First-principles data

formula  space group  case  functional  volume per atom [Å3/atom]
SrZrP2O8  P-3m1, trigonal  -  HSE  14.2
Hf2Cr3Mn  R-3m, rhombohedral  +1.2% strain applied along the [11-20] axis  HSE  14.3